| Compound | Method | Crystallographic density Dx [g/cm³] | Mean nearest-neighbour distance [Å] | Lattice constant a [Å] | Average nearest-neighbor distance at the 12-coordinate Ni site [Å] | experiment |
|---|---|---|---|---|---|---|
| nickel | PBEsol | 9.372 | 2.450 | 3.465 | 2.450 | density = 8.9 g/cm³ (fcc, 298 K), a = 3.52 Å |